Calculated properties

r2SCAN + spin-orbit coupling predicts that Ag₂CO₃ in C2/c, monoclinic has a magnitude of the valence-band spin splitting of 0.00 meV, a valence-band linear Rashba/Dresselhaus spin-splitting coefficient of 0.00 eV Å, a conduction-band spin splitting of 0.00 meV and a spin-splitting coefficient α_CB of 0.00 eV Å.

DFT-r2SCAN gives CoRhIrPt in P4mm, tetragonal a V/N of 13.6 Å³/atom.

r2SCAN+rVV10 gives CaLa3Y2Se6 in C2/m a resistivity × MFP, worst axis of 21.2 ×10⁻¹⁶ Ω m².

DFT-r2SCAN gives Zr4Fe2N in Fd-3m a slope of ln(magnetic moment) vs. ln(volume) of 1.53 and a bulk modulus of 135 GPa.

DFT-r2SCAN predicts that Sc₅MgAs₆ in C2/m, monoclinic has a reflectivity (450 nm) of 39 %, a reflectivity (550 nm) of 36 %, a reflectivity (633 nm) of 39 % and a reflectivity (650 nm) of 39 %.

DFT-r2SCAN predicts that YMg₃Cu₃ in P6₃/m, hexagonal has a theoretical bandgap of 0.00 eV.

r2SCAN+U predicts that Cs₄Np₃Si₄O₁₇ in C2/m, monoclinic has a ⟨V_Bader⟩(Cs) of 35.9 Å³, a ⟨V_Bader⟩(Np) of 15.8 Å³, a ⟨V_Bader⟩(Si) of 2.8 Å³ and a ⟨V_Bader⟩(O) of 17.1 Å³.

DFT-HSE06 gives RaZrV2O8 in P-3m1 a theoretical minimum vertical gap between the valence and conduction bands of 4.55 eV, a theoretical band gap in the presence of spin-orbit coupling of 4.53 eV and a theoretical smallest direct gap including spin–orbit coupling (SOC) of 4.53 eV.

r2SCAN+rVV10 predicts that Na₅USe₅ in C2/m, monoclinic has a conduction-band effective mass of 4.70 m₀.

DFT-r2SCAN predicts that Ca₃IrAl₃Ge₂ in P-62m, hexagonal has a wavelength of the dip in R(λ) of 420 nm and a R_min at the reflectivity dip of 39 %.

DFT-r2SCAN predicts that Rb₂HfF₆ in P-3m1, trigonal has a conduction-band effective mass of 0.90 m₀.

DFT-r2SCAN gives HoPdGe in Imm2, orthorhombic a Ho 5d partial density of states at the Fermi level per eV per Ho atom of 0.41, a Pd 4d partial density of states at the Fermi level per eV per Pd atom of 0.20, a Ge 4s partial density of states at the Fermi level per eV per Ge atom of 0.016 and a Ge 4p partial density of states at the Fermi level per eV per Ge atom of 0.38.

r2SCAN+rVV10 predicts that C₈H₇Cl₄N₂O₂ in P2₁/m, monoclinic has an occupation n_2p per N atom of 3.9, an E_F-referenced center of mass of the occupied N 2p partial DOS of -6.96 eV, an occupation n_3p per Cl atom of 5.0 and an E_F-referenced center of mass of the occupied Cl 3p partial DOS of -4.49 eV.

DFT-r2SCAN gives CuAgAuZn₂ in Cmcm, orthorhombic a V/N of 14.8 Å³/atom.

DFT-r2SCAN gives ordered Cd₀.₂₅Zn₀.₇₅O in P3m1, trigonal a bulk modulus K of 134 GPa.

DFT-r2SCAN gives LuNi₄B in P6/mmm, hexagonal an interband ε_2 at 3 eV of 11 and an interband ε_2 at 5 eV of 8.2.

DFT-r2SCAN predicts that RbTb₂CuS₄ in Cmcm, orthorhombic has a conduction-band effective mass of 0.64 m₀.

r2SCAN+rVV10 gives Cs₂RbSnSb₂ in Ibam, orthorhombic a resistivity × MFP, worst axis of 866 ×10⁻¹⁶ Ω m².

DFT-r2SCAN predicts that K₃Ag₂PdF₉ in P-3m1, trigonal has a r²SCAN bandgap excluding SOC of 0.11 eV.

DFT-r2SCAN predicts that YBi(PO4)2 in I-4m2 has a density of states effective mass for electrons of 2.7 m₀, an electron effective density of states (Nc) at room temperature of 1.1e+20 per cm³, an energy offset of the second conduction band from the first of 0.23 eV, a valence-band hole effective mass of 0.97 m₀, an effective hole mass for density of states calculations of 2.3 m₀ and a N_v at room temperature of 8.8e+19 per cm³.

r2SCAN+U gives Ni₂ScSnO₆ in R3, rhombohedral a ⟨V_Bader⟩(Ni) of 8.3 Å³, a ⟨V_Bader⟩(Sc) of 8.5 Å³, a ⟨V_Bader⟩(Sn) of 10.1 Å³ and a ⟨V_Bader⟩(O) of 12.0 Å³.

r2SCAN + spin-orbit coupling predicts that Cs₂AlBSe₄ in C2, monoclinic has a magnitude of the valence-band spin splitting of 6 meV and a conduction-band spin splitting of 7 meV.

DFT-r2SCAN predicts that MnPd₂Cu₅ in Pbam, orthorhombic has a smallest copper–copper separation d_min of 2.58 Å, a closest Pd–Cu contact distance of 2.59 Å and a closest Mn–Pd contact distance of 2.63 Å.

r2SCAN+rVV10 gives C₁₀H₁₁Cl₄GaN₂ in Cmc2₁, orthorhombic a formation energy from the elements of -0.32 eV atom⁻¹.

DFT-r2SCAN gives Ca₂Zn₃Ga₄Ge in P-4m2, tetragonal a real permittivity ε′ at 633 nm of 1.1 and a dielectric loss factor ε″ at 633 nm wavelength of 30.

r2SCAN+rVV10 predicts that TcICl₃ in Cc, monoclinic has a conduction-band effective mass of 8.60 m₀.

DFT-r2SCAN gives VCu₄ZnAl₂ in P4/mmm, tetragonal an occupation n_3d per V atom of 4.0, an E_F-referenced center of mass of the occupied V 3d partial DOS of -1.86 eV, an occupation n_3d per Cu atom of 9.7, an E_F-referenced center of mass of the occupied Cu 3d partial DOS of -3.81 eV, an occupation n_3d per Zn atom of 10 and an E_F-referenced center of mass of the occupied Zn 3d partial DOS of -8.01 eV.

r2SCAN shifted to the HSE06 gap gives Tl₄Pa₃NpO₁₂ in Im-3m, cubic a RI (long-wavelength limit) of 2.19, a high-frequency dielectric constant ε_∞ of 4.81, an index of refraction n for 589 nm light of 2.25, an Abbe number V_d of 31, a direct absorption edge (α = 1 μm⁻¹) of 4.41 eV and a theoretical excess of the optical onset over the energy gap of 1.24 eV.

DFT-r2SCAN predicts that La₂Rh₃PtP₄ in P-4m2, tetragonal has a La 5d partial density of states at the Fermi level per eV per La atom of 0.40, a La 4f partial density of states at the Fermi level per eV per La atom of 0.089, a Rh 4d partial density of states at the Fermi level per eV per Rh atom of 0.50, a Pt 5d partial density of states at the Fermi level per eV per Pt atom of 0.52 and a P 3p partial density of states at the Fermi level per eV per P atom of 0.27.

DFT-r2SCAN gives AgBi₂NpO₈ in P-1, triclinic an Ag-site V_zz of -2.21 ×10²¹ V/m², an Ag-site field-gradient asymmetry parameter of 0.63, a Bi-site V_zz of 29.3 ×10²¹ V/m², a Bi-site field-gradient asymmetry parameter of 0.84, a magnitude of the Bi quadrupole coupling constant of 299 MHz and a highest NQR transition frequency for Bi of 46.8 MHz.

r2SCAN+U predicts that BaCuCmO₂(BO₃) in P4bm, tetragonal has a convex hull distance ΔE_hull of 0.0 meV per atom, a calculated density of 7.88 g/cm³, a total moment μ_tot of 0.00 μB per formula unit and a formation energy with SOC of -2.730 eV atom⁻¹.

DFT-r2SCAN predicts that Li₄RhHfO₆ in C2, monoclinic has an E_VBM − E_VBM(opposite spin) of 0.21 eV and an energy of the other spin channel's band edge above the conduction band minimum of 2.11 eV.